Calculations on Mo (bcc) sigma-5 (210)[001] symmetric tilt boundary containing Ga (solute at the Mo site with the most free volume, 1 atom per 0.89 nm²) with r2SCAN (remark: this method missed its lab check) yield an E_seg relative to a substitutional site in bulk Mo (negative if bound) of -0.12 eV.